LDA gives HgInGaSe4 (Aem2) (at 0.5 GPa) an average volume per atom of 26 Å³ per atom.
PBEsol predicts that rhombohedral PbSnCe₂O₆ (R3) ((0001)-plane biaxial strain: +3%) (remark: doubtful) has an E_strain of 12.12 meV/atom.